First-principles data

formula	system	theory	remark	result
a-In-Zn-O (cation ratio In:Zn = 1:1)	O atom (neighbours Zn at 2.04 Å (which has 4 O), Zn at 2.05 Å (4 O), Zn at 2.07 Å (4 O), In at 2.07 Å (4 O); 2.31 Å from the defect) at an O vacancy (charge +2; the missing O was bonded to 2 In and 2 Zn; nearest metals In at 2.1 Å, In at 2.2 Å, Zn at 2.4 Å, Zn at 2.7 Å and Zn at 3.3 Å), broadening = 1 eV, energy calibrated to expt. ZnO peak	LAK with a full core hole on r2SCAN geometries	such values missed their lab check; a learned potential made the glass	rising-edge energy at 0.25 Mb in the O K-edge absorption spectrum 530.62 eV; center of mass of the O K-edge XAS spectrum between 528 and 548 eV 538.28 eV; energy of the 1st of 3 peaks in the oxygen K-edge X-ray absorption spectrum 535.5 eV; O K-edge photoabsorption peak location (no. 2 of 3) 538.7 eV; position of the 3rd of 3 oxygen K-edge X-ray absorption peaks 544.1 eV
amorphous In-Ga-Zn-O (In:Ga:Zn = 5:1:6)	Zn atom (bonded to 4 O; 3.77 Å from the defect) at an O vacancy holding two H (charge +2; as one H on metal and a hydroxyl; the missing O was bonded to 4 Zn; nearest metals Zn at 1.9 Å, Zn at 1.9 Å, Zn at 2.0 Å, Zn at 2.0 Å and Ga at 3.6 Å)	r2SCAN	not checked against measurements; a learned potential made the glass; without the cell's charged background, about 0.2 eV higher per unit of positive charge; with the core hole its sign may differ	initial-state contribution to the Zn 1s binding energy shift from the average over Zn atoms in the defect-free film -0.28 eV; initial-state ΔBE(Zn 1s) vs. the same atom without the defect -0.04 eV